DFT (r2SCAN) gives Y₄CPSe₂ [P2/m, no. 10] a CIELAB lightness of 62, an a* of -3, a CIE b* of 4 and a CIELAB chroma C* of 5.